Relaxed structures from a DFT study of the L10 TiAl(101) / 7 atomic planes of N-terminated rock-salt TiN(111) / L10 TiAl(101) junction

They can include metastable forms and reference structures, such as a clean host or a free molecule. Learned potentials proposed many of the starting structures, and made any amorphous part.

The stack (20 Al, 16 N and 32 Ti atoms), relaxed in r2SCAN under constraints:
68
Lattice="5.7443 0 0 -2.8721 5.0218 0 0 0 42" pbc="T T F"
Al 1.436 0.544 6.5
Al 4.308 0.544 6.5
Ti 0 3.055 6.5
Ti 2.872 3.055 6.5
Ti 0 1.439 8.794
Ti 2.872 1.439 8.794
Al -1.436 3.95 8.794
Al 1.436 3.95 8.794
Al 1.436 2.341 11.082
Al 4.308 2.341 11.082
Ti 0 4.862 11.085
Ti 2.872 4.862 11.085
Al 1.435 0.72 13.403
Al 4.308 0.72 13.403
Ti 0 3.242 13.37
Ti 2.872 3.242 13.37
Ti -0.002 1.563 15.682
Ti 2.871 1.563 15.682
Al -1.437 4.038 15.697
Al 1.435 4.038 15.697
N 1.435 2.373 16.895
N 4.307 2.373 16.895
N -0.001 4.837 16.856
N 2.871 4.837 16.856
Ti 1.435 0.682 18.152
Ti 4.307 0.682 18.152
Ti -0.001 3.173 18.153
Ti 2.871 3.173 18.153
N -0.002 1.507 19.393
N 2.871 1.507 19.393
N -1.438 4.021 19.406
N 1.434 4.021 19.406
Ti 1.435 2.338 20.639
Ti 4.307 2.338 20.639
Ti -0.002 4.873 20.657
Ti 2.87 4.873 20.657
N 1.434 0.683 21.904
N 4.306 0.683 21.904
N -0.002 3.19 21.891
N 2.87 3.19 21.891
Ti -0.002 1.508 23.145
Ti 2.87 1.508 23.145
Ti -1.439 4.038 23.144
Ti 1.433 4.038 23.144
N 1.433 2.374 24.44
N 4.305 2.374 24.44
N -0.003 4.838 24.402
N 2.869 4.838 24.402
Ti 1.434 0.626 25.614
Ti 4.306 0.626 25.614
Al -0.003 3.173 25.6
Al 2.869 3.173 25.6
Al -0.003 1.468 27.893
Al 2.869 1.468 27.893
Ti -1.44 3.968 27.926
Ti 1.432 3.968 27.926
Ti 1.433 2.349 30.211
Ti 4.305 2.349 30.211
Al -0.003 4.869 30.214
Al 2.869 4.869 30.214
Ti 1.433 0.748 32.501
Ti 4.305 0.748 32.501
Al -0.003 3.259 32.501
Al 2.869 3.259 32.501
Al -0.003 1.644 34.795
Al 2.869 1.644 34.795
Ti -1.439 4.155 34.795
Ti 1.433 4.155 34.795

The stack (20 Al, 16 N and 32 Ti atoms), relaxed in r2SCAN under constraints:
68
Lattice="5.7443 0 0 -2.8721 5.0218 0 0 0 42" pbc="T T F"
Al 1.436 0.544 6.5
Al 4.308 0.544 6.5
Ti 0 3.055 6.5
Ti 2.872 3.055 6.5
Ti 0 1.439 8.794
Ti 2.872 1.439 8.794
Al -1.436 3.95 8.794
Al 1.436 3.95 8.794
Al 1.436 2.342 11.082
Al 4.308 2.342 11.082
Ti 0 4.862 11.085
Ti 2.872 4.862 11.085
Al 1.436 0.723 13.403
Al 4.308 0.723 13.403
Ti 0 3.244 13.369
Ti 2.872 3.244 13.369
Ti -0.001 1.567 15.683
Ti 2.871 1.567 15.683
Al -1.437 4.041 15.698
Al 1.435 4.041 15.698
N 1.435 2.377 16.896
N 4.307 2.377 16.896
N -0.001 4.84 16.857
N 2.871 4.84 16.857
Ti 1.434 0.685 18.154
Ti 4.307 0.685 18.154
Ti -0.001 3.176 18.154
Ti 2.871 3.176 18.154
N -0.002 1.51 19.395
N 2.871 1.51 19.395
N -1.438 4.025 19.407
N 1.434 4.025 19.407
Ti 1.435 2.343 20.639
Ti 4.307 2.343 20.639
Ti -0.002 4.877 20.66
Ti 2.87 4.877 20.66
N 1.434 0.686 21.905
N 4.306 0.686 21.905
N -0.002 3.194 21.892
N 2.87 3.194 21.892
Ti -0.003 1.511 23.144
Ti 2.87 1.511 23.144
Ti -1.439 4.036 23.148
Ti 1.433 4.036 23.148
N -0.003 4.841 24.4
N 2.869 4.841 24.4
N 1.433 2.381 24.451
N 4.305 2.381 24.451
Ti 1.433 0.637 25.602
Ti 4.306 0.637 25.602
Al -0.002 3.186 25.614
Al 2.87 3.186 25.614
Al -0.003 1.455 27.906
Al 2.869 1.455 27.906
Ti -1.439 3.987 27.925
Ti 1.434 3.987 27.925
Ti 1.433 0.531 30.237
Ti 4.305 0.531 30.237
Al -0.003 3.038 30.197
Al 2.869 3.038 30.197
Ti 1.433 2.135 32.506
Ti 4.305 2.135 32.506
Al -0.003 4.646 32.506
Al 2.869 4.646 32.506
Al -0.003 1.24 34.8
Al 2.869 1.24 34.8
Ti -1.439 3.75 34.8
Ti 1.433 3.75 34.8

The stack (20 Al, 16 N and 32 Ti atoms), relaxed in r2SCAN under constraints:
68
Lattice="5.7443 0 0 -2.8721 5.0218 0 0 0 42" pbc="T T F"
Al 1.429 2.059 6.5
Al 4.301 2.059 6.5
Ti -0.007 4.57 6.5
Ti 2.865 4.57 6.5
Al 1.429 0.443 8.794
Al 4.301 0.443 8.794
Ti -0.007 2.954 8.794
Ti 2.865 2.954 8.794
Ti -0.008 1.344 11.064
Ti 2.864 1.344 11.064
Al -1.444 3.85 11.103
Al 1.428 3.85 11.103
Al 1.427 2.261 13.397
Al 4.3 2.261 13.397
Ti -0.008 4.792 13.376
Ti 2.864 4.792 13.376
Ti -0.009 1.436 15.7
Ti 2.864 1.436 15.7
Al -1.444 3.984 15.687
Al 1.428 3.984 15.687
N 1.427 0.617 16.902
N 4.299 0.617 16.902
N -0.009 3.178 16.851
N 2.863 3.178 16.851
Ti 1.428 2.308 18.159
Ti 4.3 2.308 18.159
Ti -0.009 4.832 18.154
Ti 2.863 4.832 18.154
N -0.008 1.482 19.398
N 2.864 1.482 19.398
N -1.444 3.989 19.411
N 1.428 3.989 19.411
Ti 1.428 0.65 20.641
Ti 4.3 0.65 20.641
Ti -0.007 3.138 20.665
Ti 2.865 3.138 20.665
N 1.428 2.306 21.908
N 4.301 2.306 21.908
N -0.008 4.82 21.895
N 2.864 4.82 21.895
Ti -0.008 1.48 23.147
Ti 2.865 1.48 23.147
Ti -1.443 3.977 23.151
Ti 1.429 3.977 23.151
N -0.007 3.171 24.404
N 2.865 3.171 24.404
N 1.429 0.61 24.455
N 4.301 0.61 24.455
Ti 1.429 2.353 25.605
Ti 4.301 2.353 25.605
Al -0.007 4.826 25.618
Al 2.865 4.826 25.618
Al -0.006 1.533 27.909
Al 2.866 1.533 27.909
Ti -1.442 4.023 27.929
Ti 1.43 4.023 27.929
Ti 1.43 2.455 30.241
Ti 4.302 2.455 30.241
Al -0.005 4.971 30.201
Al 2.867 4.971 30.201
Ti 1.431 0.85 32.51
Ti 4.303 0.85 32.51
Al -0.005 3.361 32.51
Al 2.867 3.361 32.51
Al -0.005 1.746 34.804
Al 2.867 1.746 34.804
Ti -1.441 4.257 34.804
Ti 1.431 4.257 34.804

The stack (20 Al, 16 N and 32 Ti atoms), relaxed in r2SCAN under constraints:
68
Lattice="5.7443 0 0 -2.8721 5.0218 0 0 0 42" pbc="T T F"
Al 1.436 0.544 6.5
Al 4.308 0.544 6.5
Ti 0 3.055 6.5
Ti 2.872 3.055 6.5
Ti 0 1.439 8.794
Ti 2.872 1.439 8.794
Al -1.436 3.95 8.794
Al 1.436 3.95 8.794
Al 1.436 2.338 11.094
Al 4.308 2.338 11.094
Ti 0 4.843 11.081
Ti 2.872 4.843 11.081
Al 1.436 0.724 13.363
Al 4.308 0.724 13.363
Ti 0 3.268 13.404
Ti 2.872 3.268 13.404
Ti 0 1.489 15.685
Ti 2.872 1.489 15.685
Al -1.437 3.973 15.726
Al 1.436 3.973 15.726
N 1.435 0.584 16.866
N 4.307 0.584 16.866
N -0.001 3.155 16.921
N 2.871 3.155 16.921
Ti 1.435 2.27 18.168
Ti 4.307 2.27 18.168
Ti -0.002 4.815 18.154
Ti 2.87 4.815 18.154
N -0.001 1.451 19.412
N 2.872 1.451 19.412
N -1.437 3.96 19.417
N 1.436 3.96 19.417
Ti 1.435 0.621 20.658
Ti 4.308 0.621 20.658
Ti 0 3.108 20.672
Ti 2.872 3.108 20.672
N 1.436 2.275 21.918
N 4.308 2.275 21.918
N -0.001 4.788 21.904
N 2.872 4.788 21.904
Ti 0 1.449 23.157
Ti 2.872 1.449 23.157
Ti -1.436 3.938 23.158
Ti 1.436 3.938 23.158
N 0 3.141 24.416
N 2.873 3.141 24.416
N 1.436 0.582 24.453
N 4.308 0.582 24.453
Ti 1.436 2.33 25.629
Ti 4.308 2.33 25.629
Al 0.001 4.805 25.614
Al 2.873 4.805 25.614
Al 0.001 1.488 27.907
Al 2.873 1.488 27.907
Ti -1.434 4.01 27.94
Ti 1.438 4.01 27.94
Ti 1.438 0.607 30.224
Ti 4.31 0.607 30.224
Al 0.001 3.108 30.228
Al 2.874 3.108 30.228
Ti 1.438 2.207 32.514
Ti 4.31 2.207 32.514
Al 0.002 4.718 32.514
Al 2.874 4.718 32.514
Al 0.002 1.312 34.808
Al 2.874 1.312 34.808
Ti -1.434 3.822 34.808
Ti 1.438 3.822 34.808

The stack (20 Al, 16 N and 32 Ti atoms), relaxed in r2SCAN under constraints:
68
Lattice="5.7443 0 0 -2.8721 5.0218 0 0 0 42" pbc="T T F"
Al 1.436 0.544 6.5
Al 4.308 0.544 6.5
Ti 0 3.055 6.5
Ti 2.872 3.055 6.5
Ti 0 1.439 8.794
Ti 2.872 1.439 8.794
Al -1.436 3.95 8.794
Al 1.436 3.95 8.794
Al 1.436 2.34 11.082
Al 4.308 2.34 11.082
Ti 0 4.861 11.085
Ti 2.872 4.861 11.085
Al 1.435 0.72 13.403
Al 4.308 0.72 13.403
Ti 0 3.241 13.37
Ti 2.872 3.241 13.37
Ti -0.001 1.562 15.682
Ti 2.871 1.562 15.682
Al -1.437 4.036 15.697
Al 1.435 4.036 15.697
N 1.435 2.372 16.895
N 4.307 2.372 16.895
N -0.001 4.835 16.857
N 2.871 4.835 16.857
Ti 1.434 0.68 18.154
Ti 4.307 0.68 18.154
Ti -0.001 3.169 18.153
Ti 2.871 3.169 18.153
N -0.002 1.506 19.393
N 2.87 1.506 19.393
N -1.438 4.019 19.407
N 1.434 4.019 19.407
Ti 1.435 2.338 20.638
Ti 4.307 2.338 20.638
Ti -0.002 4.873 20.653
Ti 2.87 4.873 20.653
N 1.434 0.682 21.899
N 4.306 0.682 21.899
N -0.002 3.191 21.894
N 2.87 3.191 21.894
Ti -0.003 1.5 23.143
Ti 2.87 1.5 23.143
Ti -1.439 4.045 23.156
Ti 1.433 4.045 23.156
N 1.433 2.385 24.389
N 4.305 2.385 24.389
N -0.003 4.835 24.444
N 2.87 4.835 24.444
Ti 1.435 0.719 25.625
Ti 4.307 0.719 25.625
Al -0.002 3.203 25.585
Al 2.87 3.203 25.585
Ti 1.435 2.493 27.906
Ti 4.307 2.493 27.906
Al -0.001 4.971 27.947
Al 2.871 4.971 27.947
Al -0.002 1.561 30.215
Al 2.87 1.561 30.215
Ti -1.438 4.066 30.228
Ti 1.434 4.066 30.228
Ti 1.434 0.659 32.514
Ti 4.307 0.659 32.514
Al -0.002 3.169 32.514
Al 2.87 3.169 32.514
Ti 1.434 2.274 34.809
Ti 4.307 2.274 34.809
Al -0.002 4.785 34.809
Al 2.87 4.785 34.809

The stack (20 Al, 16 N and 32 Ti atoms), relaxed in r2SCAN under constraints:
68
Lattice="5.7443 0 0 -2.8721 5.0218 0 0 0 42" pbc="T T F"
Al 1.436 0.544 6.5
Al 4.308 0.544 6.5
Ti 0 3.055 6.5
Ti 2.872 3.055 6.5
Ti 0 1.439 8.794
Ti 2.872 1.439 8.794
Al -1.436 3.95 8.794
Al 1.436 3.95 8.794
Al 1.436 2.342 11.093
Al 4.308 2.342 11.093
Ti 0 4.846 11.081
Ti 2.872 4.846 11.081
Al 1.437 0.731 13.363
Al 4.309 0.731 13.363
Ti 0.001 3.275 13.403
Ti 2.873 3.275 13.403
Ti 0.001 1.505 15.683
Ti 2.873 1.505 15.683
Al -1.436 3.989 15.725
Al 1.437 3.989 15.725
N 1.436 0.601 16.866
N 4.308 0.601 16.866
N 0 3.172 16.919
N 2.872 3.172 16.919
Ti 1.436 2.287 18.167
Ti 4.308 2.287 18.167
Ti 0 4.832 18.154
Ti 2.872 4.832 18.154
N 0.001 1.469 19.412
N 2.873 1.469 19.412
N -1.435 3.977 19.416
N 1.437 3.977 19.416
Ti 1.437 0.637 20.656
Ti 4.309 0.637 20.656
Ti 0.001 3.124 20.673
Ti 2.873 3.124 20.673
N 1.437 2.292 21.917
N 4.309 2.292 21.917
N 0.001 4.805 21.903
N 2.873 4.805 21.903
Ti 0.001 1.467 23.155
Ti 2.873 1.467 23.155
Ti -1.435 3.962 23.16
Ti 1.437 3.962 23.16
N 0.002 3.157 24.414
N 2.874 3.157 24.414
N 1.438 0.597 24.463
N 4.31 0.597 24.463
Ti 1.437 2.34 25.616
Ti 4.309 2.34 25.616
Al 0.002 4.813 25.627
Al 2.874 4.813 25.627
Al 0.002 1.524 27.922
Al 2.874 1.524 27.922
Ti -1.434 4.013 27.941
Ti 1.438 4.013 27.941
Al 0.002 4.966 30.212
Al 2.874 4.966 30.212
Ti 1.438 2.451 30.254
Ti 4.31 2.451 30.254
Ti 1.437 0.85 32.521
Ti 4.309 0.85 32.521
Al 0.001 3.36 32.521
Al 2.873 3.36 32.521
Al 0.001 1.745 34.815
Al 2.873 1.745 34.815
Ti -1.435 4.256 34.815
Ti 1.437 4.256 34.815

The stack (20 Al, 16 N and 32 Ti atoms, net moment 7.2 μB), relaxed in r2SCAN under constraints:
68
Lattice="5.7443 0 0 -2.8721 5.0218 0 0 0 42" pbc="T T F"
Al 1.436 0.544 6.5
Al 4.308 0.544 6.5
Ti 0 3.055 6.5
Ti 2.872 3.055 6.5
Ti 0 1.439 8.794
Ti 2.872 1.439 8.794
Al -1.436 3.95 8.794
Al 1.436 3.95 8.794
Al 1.436 2.332 11.08
Al 4.308 2.332 11.08
Ti 0 4.853 11.087
Ti 2.872 4.853 11.087
Al 1.436 0.751 13.415
Al 4.308 0.751 13.415
Ti 0 3.273 13.376
Ti 2.872 3.273 13.376
Ti -0.002 1.626 15.678
Ti 2.871 1.626 15.678
Al -1.437 4.107 15.705
Al 1.435 4.107 15.705
N 1.435 2.432 16.898
N 4.307 2.432 16.898
N -0.001 4.895 16.859
N 2.871 4.895 16.859
Ti 1.434 0.739 18.155
Ti 4.306 0.739 18.155
Ti -0.001 3.227 18.156
Ti 2.871 3.227 18.156
N -0.002 1.563 19.396
N 2.87 1.563 19.396
N -1.438 4.078 19.408
N 1.434 4.078 19.408
Ti 1.435 2.395 20.641
Ti 4.307 2.395 20.641
Ti -0.003 4.93 20.662
Ti 2.87 4.93 20.662
N 1.434 0.74 21.907
N 4.306 0.74 21.907
N -0.002 3.247 21.895
N 2.87 3.247 21.895
Ti -0.002 1.565 23.148
Ti 2.87 1.565 23.148
Ti -1.439 4.098 23.148
Ti 1.433 4.098 23.148
N 1.433 2.431 24.445
N 4.305 2.431 24.445
N -0.003 4.894 24.405
N 2.869 4.894 24.405
Ti 1.434 0.678 25.626
Ti 4.306 0.678 25.626
Al -0.003 3.219 25.598
Al 2.869 3.219 25.598
Al -0.004 1.558 27.889
Al 2.868 1.558 27.889
Ti -1.44 4.058 27.928
Ti 1.432 4.058 27.928
Ti 1.432 2.484 30.217
Ti 4.304 2.484 30.217
Al -0.004 5.005 30.225
Al 2.868 5.005 30.225
Ti 1.431 0.883 32.51
Ti 4.304 0.883 32.51
Al -0.005 3.394 32.51
Al 2.868 3.394 32.51
Al -0.005 1.778 34.805
Al 2.868 1.778 34.805
Ti -1.441 4.289 34.805
Ti 1.431 4.289 34.805

One of the parted halves (10 Al, 16 N and 22 Ti atoms), relaxed in r2SCAN with the first 8 atoms held:
48
Lattice="5.7443 0 0 -2.8721 5.0218 0 0 0 42" pbc="T T F"
Al 1.436 0.544 6.5
Al 4.308 0.544 6.5
Ti 0 3.055 6.5
Ti 2.872 3.055 6.5
Ti 0 1.439 8.794
Ti 2.872 1.439 8.794
Al -1.436 3.95 8.794
Al 1.436 3.95 8.794
Al 1.436 2.341 11.084
Al 4.308 2.341 11.084
Ti 0 4.861 11.088
Ti 2.872 4.861 11.088
Al 1.435 0.722 13.409
Al 4.307 0.723 13.409
Ti 0 3.241 13.377
Ti 2.872 3.242 13.376
Ti -0.001 1.57 15.689
Ti 2.871 1.57 15.689
Al -1.437 4.045 15.703
Al 1.435 4.045 15.703
N 1.435 2.379 16.9
N 4.307 2.379 16.9
N -0.001 4.842 16.862
N 2.871 4.843 16.862
Ti 1.436 0.684 18.164
Ti 4.308 0.684 18.163
Ti -0.001 3.177 18.162
Ti 2.872 3.177 18.162
N 0 1.512 19.401
N 2.871 1.512 19.401
N -1.437 4.026 19.413
N 1.435 4.026 19.413
Ti 1.434 2.351 20.656
Ti 4.307 2.351 20.654
Ti -0.001 4.87 20.669
Ti 2.871 4.87 20.671
N 1.435 0.678 21.817
N 4.308 0.678 21.817
N -0.001 3.196 21.825
N 2.872 3.196 21.825
Ti -0.001 1.512 23.359
Ti 2.872 1.512 23.359
Ti -1.437 4.021 23.357
Ti 1.436 4.021 23.357
N 1.436 2.354 24.19
N 4.308 2.354 24.191
N 0 4.867 24.188
N 2.872 4.867 24.189

One of the parted halves (10 Al, 16 N and 22 Ti atoms, net moment 3.6 μB), relaxed in r2SCAN with the first 8 atoms held:
48
Lattice="5.7443 0 0 -2.8721 5.0218 0 0 0 42" pbc="T T F"
Al 1.436 0.544 6.5
Al 4.308 0.544 6.5
Ti 0 3.055 6.5
Ti 2.872 3.055 6.5
Ti 0 1.439 8.794
Ti 2.872 1.439 8.794
Al -1.436 3.95 8.794
Al 1.436 3.95 8.794
Al 1.435 2.334 11.078
Al 4.307 2.334 11.078
Ti -0.001 4.855 11.087
Ti 2.872 4.856 11.087
Al 1.434 0.754 13.414
Al 4.307 0.753 13.414
Ti -0.001 3.273 13.373
Ti 2.872 3.273 13.373
Ti 0 1.633 15.675
Ti 2.872 1.633 15.675
Al -1.436 4.113 15.7
Al 1.436 4.113 15.7
N 1.436 2.435 16.891
N 4.308 2.435 16.892
N 0 4.898 16.853
N 2.872 4.899 16.853
Ti 1.437 0.737 18.155
Ti 4.309 0.737 18.155
Ti 0 3.229 18.153
Ti 2.873 3.228 18.153
N 0.001 1.567 19.392
N 2.872 1.567 19.392
N -1.436 4.08 19.402
N 1.436 4.08 19.403
Ti 1.435 2.406 20.645
Ti 4.307 2.407 20.646
Ti 0 4.926 20.661
Ti 2.872 4.925 20.661
N 1.437 0.733 21.808
N 4.309 0.733 21.808
N 0 3.252 21.816
N 2.873 3.252 21.816
Ti 0.001 1.565 23.35
Ti 2.873 1.565 23.348
Ti -1.435 4.074 23.345
Ti 1.437 4.073 23.348
N 1.438 2.407 24.181
N 4.309 2.408 24.18
N 0 4.92 24.177
N 2.873 4.921 24.178

One of the parted halves (10 Al and 10 Ti atoms), relaxed in r2SCAN with the first 8 atoms held:
20
Lattice="5.7443 0 0 -2.8721 5.0218 0 0 0 42" pbc="T T F"
Ti 1.431 0.883 32.51
Ti 4.304 0.883 32.51
Al -0.005 3.394 32.51
Al 2.868 3.394 32.51
Al -0.005 1.778 34.805
Al 2.868 1.778 34.805
Ti -1.441 4.289 34.805
Ti 1.431 4.289 34.805
Al -0.007 3.118 25.585
Al 2.864 3.119 25.582
Ti 1.427 0.631 25.699
Ti 4.302 0.631 25.699
Al -0.006 1.561 27.912
Al 2.865 1.561 27.911
Ti -1.442 4.069 27.927
Ti 1.43 4.07 27.927
Ti 1.431 2.477 30.213
Ti 4.302 2.477 30.212
Al -0.006 4.989 30.217
Al 2.867 4.989 30.218

One of the parted halves (10 Al and 10 Ti atoms, net moment 5.8 μB), relaxed in r2SCAN with the first 8 atoms held:
20
Lattice="5.7443 0 0 -2.8721 5.0218 0 0 0 42" pbc="T T F"
Ti 1.431 0.883 32.51
Ti 4.304 0.883 32.51
Al -0.005 3.394 32.51
Al 2.868 3.394 32.51
Al -0.005 1.778 34.805
Al 2.868 1.778 34.805
Ti -1.441 4.289 34.805
Ti 1.431 4.289 34.805
Al -0.002 3.064 25.559
Al 2.87 3.064 25.558
Ti 1.434 0.577 25.707
Ti 4.306 0.576 25.707
Al -0.003 1.563 27.905
Al 2.869 1.564 27.904
Ti -1.438 4.083 27.92
Ti 1.433 4.083 27.92
Ti 1.432 2.482 30.209
Ti 4.305 2.482 30.209
Al -0.004 4.995 30.217
Al 2.869 4.995 30.216
